DFT results

According to LDA, Ta2NbVO10 (Pmm2) (remark: doubtful: it includes the strain energy of another functional's geometry) has a ΔEf of -2.93 eV per atom.